Simulation summary

r2SCAN+rVV10 run on Ta11Se2S3 [P21/m] finished: ΔEf = -0.5 eV per atom